Simulation summary

Formula, Symmetry, System, Method, Substitution energy [eV]
Al5N4As, Cm, "In-on-Al substitution (next to 4 N), 1 out of 15", HSE06, 2.96